## orthorhombic TiGe2(111)/rhombohedral NiS(11-20) stack
r2SCAN+rVV10 results
work of separation: 1.72 J/m²
shortest distance across: 2.28 Å
contact potential: -1.20 eV

## Pm-3m MgAu(100) on Fm-3m TiC(100)
r2SCAN+rVV10 results
work of separation: 1.78 J/m²
shortest distance across: 2.17 Å
contact potential: 0.290 eV

## Fm-3m Ag(110) on Pnma SrCaGe(001)
r2SCAN+rVV10 results
shortest distance across: 2.56 Å
interface dipole: 1.77 eV

## α-Ta(110)/orthorhombic YF3(111) stack
r2SCAN+rVV10 results
remark: this method failed a lab check: work of separation
work of separation: 1.02 J/m²

## cubic ZrOS(110)/cubic BAs(110) stack
r2SCAN+rVV10 results
work of separation: 0.982 J/m²
shortest distance across: 1.96 Å
interface dipole: -0.828 eV

## P41212 TeO2(100) on R-3c Al2O3(01-12)
r2SCAN+rVV10 results
work of separation: 0.759 J/m²
shortest distance across: 1.87 Å
interface dipole: -0.603 eV

## Zn3Se2S (Cc)
HSE06 results
computed least direct gap: 2.68 eV
computed band gap with spin-orbit coupling: 2.58 eV

## Al0.625In0.375N/GaN heterojunction on ZnO(10−10)
HSE06 + spin-orbit coupling results
computed second layer's gap: 3.05 eV

## Hf5Ge3 (P63/mcm)
r2SCAN results
density: 12.15 g/cm³
energy above competing phases: 8 meV/atom
cohesive energy: 6.17 eV/atom
states at Fermi level: 0.37 per eV per atom

## tetragonal CdZnTe2(100) [zincblende (110)]/γ-AgI(110) stack
r2SCAN+rVV10 results
work of separation: 0.575 J/m²
shortest distance across: 2.73 Å
interface dipole: -0.257 eV

## fcc Au(100)/monoclinic Y2SiO5(10-1) interface
r2SCAN+rVV10 with HSE06 band edges results
remark: this method failed a lab check: a barrier's change between two metals on one substrate
electron barrier: 3.25 eV
hole barrier: 3.31 eV

## cubic BaMoO3(100)/face-centered cubic Ag(100) stack
r2SCAN+rVV10 results
work of separation: 1.42 J/m²
shortest distance across: 2.42 Å
contact potential: -1.01 eV